LAK ΔSCF on r2SCAN geometries predicts that a Ga atom (neighbours O at 1.81, 1.83 and 1.86 Å; H at 1.63 Å; nearest metal Zn at 2.69 Å; 1.63 Å from the defect) at an O vacancy holding one H (charge +1; as H on metal; the missing O was bonded to 1 In, 1 Ga and 1 Zn; nearest metals Zn at 2.0 Å, Ga at 2.0 Å, In at 2.5 Å, Ga at 2.7 Å and Ga at 3.1 Å) in non-crystalline InGaZnO4 (remark: not checked against measurements; a learned potential made the glass; without the cell's charged background, about 0.2 eV higher per unit of positive charge) has an EB(Ga 2p) − ⟨EB(Ga 2p, defect-free film)⟩ of 0.07 eV.